With r2SCAN, we obtain for an O atom (neighbours Ga at 1.87 Å (which has 4 O), Zn at 2.04 Å (3 O), Zn at 2.06 Å (4 O), In at 2.18 Å (6 O); 2.69 Å from the defect) at interstitial H (charge -1; as H on metal; nearest metals Zn at 1.6 Å, Zn at 2.0 Å, In at 2.7 Å, Ga at 2.8 Å and Zn at 3.1 Å) in amorphous InGaZnO4 (cooled at 270 K/ps) (remark: not checked against measurements; a learned potential made the glass; usually not the lowest form at this charge; includes a lasting rearrangement of the glass; without the cell's charged background, about 0.2 eV higher per unit of positive charge; with the core hole its sign may differ) an initial-state O 1s binding-energy shift (relative to its element's mean in the defect-free film) of -0.08 eV and an initial-state O 1s binding-energy shift (relative to the same atom without the defect) of -0.27 eV.